Simulation summary

When a (1 1 0) slab of orthorhombic HfMoV in Imma, No. 74 is calculated with r²SCAN, the electron work function is 3.7 eV.

We ran HSE06 on orthorhombic N2O3Zr3 in Cmcm, No. 63 and found that its calculated energy band gap is 4.1 eV.

When tetragonal Cl6LiRb2Tb in I4/m, No. 87 is calculated with r²SCAN, the volumetric mass density is 3.29 g/cm3.

We ran r²SCAN on Bi2SiO5 in Cmc21 (no spin) and found that its calculated energy band gap is 3.3 eV.

When orthorhombic AlV in Cmmm, No. 65 is calculated with r²SCAN, the ratio of the second-largest to the largest principal plasma energy is 0.92, the solar absorption efficiency of a flat surface is 46 %, the T_vis (daylight, 10 nm thick film) is 18 %, the plasmonic quality factor −ε1/ε2 at 633 nm is 0.00, the R at 633 nm is 54 % and the polarised reflectance contrast ΔR at 633 nm is 6 points.

We ran r2SCAN+U on triclinic Fe4O24P7 in P-1, No. 2 and found that its cell volume per atom is 13 Å^3/atom.

When rhombohedral Ga7Li2 in R3m, No. 160 is calculated with r²SCAN, the cell volume per atom is 19 Å^3/atom.

When pyrochlore bismuth stannate is calculated with r²SCAN, the electronic contribution to the dielectric constant is 5.39, the frequency of the lowest Γ-point optical mode is -77 cm^-1 and the highest Γ-point phonon frequency including LO–TO splitting is 714 cm^-1.

We ran r²SCAN on the (110) surface of Sc2MgZn3 in P4/mmm and found that its surface energy γ is 1.2 J/m2.

We ran r²SCAN on a (0 2 3) slab of orthorhombic GaN2Ti4 in Cmcm, No. 63 and found that its electron work function is 3.6 eV.

When rhombohedral GaGe3Rh4 in R3, No. 146 is calculated with r2SCAN+rVV10, the volumetric mass density is 10.29 g/cm3, the energy above the convex hull of competing phases is 51 meV per atom, the cohesive energy is 5.38 eV per atom and the DOS at the Fermi level is 0.61 per eV per atom.

We ran DD-RSH-CAM on tetragonal Li4S4Ti in I-42m, No. 121 and found that its calculated DD-RSH-CAM Eg(min. direct) − Eg(fundamental) is 0.45 eV.

When tetragonal Ge3NaPt in I4mm, No. 107 is calculated with r²SCAN, the α²F-weighted log-average phonon energy from r2SCAN is 8.7 meV, the London magnetic penetration depth of the defect-free crystal from r2SCAN is 56 nm, the r2SCAN superconducting coherence length in the clean limit is 94 nm, the spread of SC gap Δ(k) over the FS, r2SCAN is 24 % and the electron–phonon coupling constant times mean square phonon energy in r2SCAN is 153 meV².

We ran r2SCAN+rVV10 on a (1 0 1) slab of tetragonal AuCdCuSiTe4 in I-4, No. 82 and found that its surface energy γ is 0.4 J/m2.

We ran r²SCAN on orthorhombic N2ZnZr in Pna21, No. 33 (temperature: 300, grain: 20) and found that its maximum directional lattice thermal conductivity at 300 K from the Boltzmann transport equation with r2SCAN is 16.37 W m⁻¹ K⁻¹, its r2SCAN-BTE orientationally averaged lattice thermal conductivity at 300 K in the isotopically pure limit is 15.26 W m⁻¹ K⁻¹, its four-phonon scattering rate of heat-carrying phonons normalized to their total rate at 300 K (Boltzmann equation, r2SCAN functional) is 4.0 %, its κ-weighted median phonon MFP (r2SCAN, BTE, 300 K) is 62.2 nm, its lattice thermal conductivity along the a axis at 300 K from the Boltzmann transport equation with r2SCAN is 14.43 W m⁻¹ K⁻¹ and its lattice thermal cond. κ_latt ∥ b (T = 300 K, r2SCAN, Boltzmann eq.) is 13.18 W m⁻¹ K⁻¹.

When Ca2Cu3O5 in Cmmm is calculated with r2SCAN+U, the formation energy per atom is -1.8 eV per atom.

We ran r2SCAN+rVV10 on monoclinic InSe6Ti3 in Cm, No. 8 and found that its formation energy per atom is -1.2 eV per atom.

When orthorhombic strontium metavanadate (SrV2O6) in Pnma, No. 62 is calculated with r²SCAN, the formation energy per atom is -2.8 eV per atom.

We ran r2SCAN+rVV10, averaged at 300 K on orthorhombic InLa3Te6 in P21212, No. 18 and found that its average hole effective mass is 0.89 m₀.

When B2 CoFe in Pm-3m, No. 221 (j: 0.7, double counting: fixed, bands: r2scan, kelvin: 600) is calculated with r2SCAN+DMFT at 600 K with J = 0.7 eV and a fixed double counting, the sensitivity of the electrical resistivity to a factor-of-ten decrease in the assumed scattering rate is 14 %, the paramagnetic PF (DMFT, 600 K) is 0.6 μW/(cm K²) and the κe(600 K) from paramagnetic DMFT is 22.4 W m⁻¹ K⁻¹.

We ran r²SCAN on BaSrBiSbO6 in R3 and found that its formation energy per atom is -2.2 eV per atom.

We ran r²SCAN on orthorhombic Al4FeLa in Pmma, No. 51 and found that its width of the energy window where the principal components of Re ε differ in sign is 0.00 eV, its CIE 1976 a,b chroma is 2, its L* colour parameter is 78.2, its a* value is 0.00, its CIELAB yellow-blue coordinate b* is -2 and its minimum plasma frequency over polarization directions is 1.43 eV.

We ran r2SCAN+rVV10 on cubic As7Ga8Sb in F-43m, No. 216 and found that its total magnetic moment per atom is 0.0 Bohr magnetons per atom.

When monoclinic CClLaN2 in P21/m, No. 11 is calculated with r²SCAN, the maximum directional lattice thermal conductivity at 300 K from the Boltzmann transport equation with r2SCAN is 4.23 W m⁻¹ K⁻¹.

We ran HSEsol on tetragonal S4SeZn5 in I-4, No. 82 and found that its calculated min. direct gap is 3.08 eV, its calculated fundamental gap including spin–orbit effects is 3.02 eV, its volumetric mass density is 4.47 g/cm3 and its energy above the convex hull of competing phases is 4 meV per atom.

When huntite-type terbium gallium borate (temperature: 300) is calculated with Boltzmann equation in PET-OMat, on a structure that the potential relaxed and DFT didn't, the orientationally averaged κph at T = 300 K from the BTE with MLIP force constants is 3.39 W m⁻¹ K⁻¹, the κL along the highest-κL direction (BTE, MLIP, 300 K) is 4.34 W m⁻¹ K⁻¹, the lattice thermal conductivity along the least conductive direction at 300 K (BTE, machine-learned potential) is 2.92 W m⁻¹ K⁻¹, the lattice thermal conductivity anisotropy ratio κ_max/κ_min at 300 K (BTE, machine-learned potential) is 1.49, the mean phonon thermal conductivity κph at 300 K for isotopically pure material (Boltzmann transport, machine-learned force field) is 3.44 W m⁻¹ K⁻¹ and the average phonon linewidth as a percentage of frequency at 300 K from a BTE calculation with a machine learning potential (MLP) is 2.33 %.

We ran revTPSS on tetragonal Mn2Pd3 in I4/mmm, No. 139 and found that its formation energy per atom is -0.3 eV per atom.

We ran r²SCAN on monoclinic Ba2Mg3Si4 in C2/m, No. 12 and found that its cell volume per atom is 24 Å^3/atom.

We ran HSE06 on Sr(N3)2 in Fddd and found that its calculated energy band gap is 5.0 eV.

When low-barium disilicate is calculated with HSE06, the calculated energy band gap is 6.6 eV.

When tetragonal CIn2S in I-42d, No. 122 is calculated with MPB, on r2SCAN with the gap of HSE06, the smallest distance between the centers of two waveguides for 1550 nm light is 1354 nm.

We ran r2SCAN+rVV10 on orthorhombic Pd3S in Cmcm, No. 63 and found that its cell volume per atom is 16 Å^3/atom.